Calculated properties

r2SCAN+rVV10 predicts that a 6-atom molybdenum nucleus on the clean TiN(100) surface (lowest flat-lying form) has a minimum Mo–Mo distance within the cluster of 2.32 Å, a closest contact with a surface N atom of 2.00 Å, an overall charge state of the cluster from Bader charge analysis of 0.38 e, a net Hirshfeld spin moment of the cluster of 3.2 μ_B and an adhesion energy from a single-point free-cluster reference at the supported geometry (positive if bound) of 12.99 eV.
r2SCAN+rVV10 gives a 5-atom molybdenum nucleus on the clean TiC(100) surface (lowest flat-lying form) (remark: the program warned about an electronic state) a minimum Mo–Mo distance within the cluster of 2.27 Å, a closest contact with a surface C atom of 1.95 Å, an overall charge state of the cluster from Bader charge analysis of 1.03 e, a net Hirshfeld spin moment of the cluster of 3.6 μ_B and an adhesion energy from a single-point free-cluster reference at the supported geometry (positive if bound) of 13.04 eV.
r2SCAN+rVV10 gives a 3-atom Mo cluster on chlorinated monoclinic HfO2(-111), with 2.3 terminal Cl and 6.9 bridging Cl per nm² (lowest form found, including any reaction with the surface) (remark: it reacts with the surface, and a lower structure may well be missing) a minimum Mo–Mo distance within the cluster of 2.15 Å, a closest contact with a surface Cl atom of 2.31 Å, an overall charge state of the cluster from Bader charge analysis of 1.93 e, a net Hirshfeld spin moment of the cluster of 0.8 μ_B and an adhesion energy from a single-point free-cluster reference at the supported geometry (positive if bound) of 4.50 eV.
r2SCAN+rVV10 predicts that the Mo_n cluster (n = 2) adsorbed on a 1T-phase HfS2 monolayer (lowest heaped or upright form) has a minimum Mo–Mo distance within the cluster of 2.12 Å, a closest contact with a surface S atom of 2.38 Å, an overall charge state of the cluster from Bader charge analysis of 0.87 e, a net Hirshfeld spin moment of the cluster of 2.4 μ_B and an adhesion energy from a single-point free-cluster reference at the supported geometry (positive if bound) of 2.66 eV.
r2SCAN+rVV10 predicts that the Mo_2 cluster on α-cristobalite SiO2(101) (4.9 Si-H/nm²) (lowest heaped or upright form) has a minimum Mo–Mo distance within the cluster of 2.02 Å, a closest contact with a surface H atom of 2.30 Å, an overall charge state of the cluster from Bader charge analysis of 0.11 e, a net Hirshfeld spin moment of the cluster of 0.3 μ_B and an adhesion energy from a single-point free-cluster reference at the supported geometry (positive if bound) of 0.37 eV.
PBEsol gives a 6-atom molybdenum nucleus on the clean RuO2(110) surface (lowest flat-lying form) (remark: the slab's magnetism may be an artefact; the flat form may be barely stable, or a saddle; the flat form isn't level) a minimum Mo–Mo distance within the cluster of 2.29 Å, a closest contact with a surface O atom of 1.90 Å, an overall charge state of the cluster from Bader charge analysis of 4.67 e, a net Hirshfeld spin moment of the cluster of 0.0 μ_B and an adhesion energy from a single-point free-cluster reference at the supported geometry (positive if bound) of 21.18 eV.
r2SCAN+rVV10 predicts that a 4-atom Mo cluster on bare C54-TiSi2(001) (lowest heaped or upright form) (remark: the thin slab distorts; the surface is metastable, as it has a lower form) has a minimum Mo–Mo distance within the cluster of 2.11 Å, a closest contact with a surface Si atom of 2.39 Å, an overall charge state of the cluster from Bader charge analysis of -0.16 e, a net Hirshfeld spin moment of the cluster of 0.5 μ_B and an adhesion energy from a single-point free-cluster reference at the supported geometry (positive if bound) of 10.28 eV.
r2SCAN+rVV10 gives a 4-atom Mo cluster on bare α-MoO3(010) (lowest flat-lying form) (remark: an atom lies within the surface; the flat form isn't level) a minimum Mo–Mo distance within the cluster of 2.40 Å, a closest contact with a surface O atom of 1.87 Å, an overall charge state of the cluster from Bader charge analysis of 4.93 e, a net Hirshfeld spin moment of the cluster of 0.8 μ_B and an adhesion energy from a single-point free-cluster reference at the supported geometry (positive if bound) of 14.37 eV.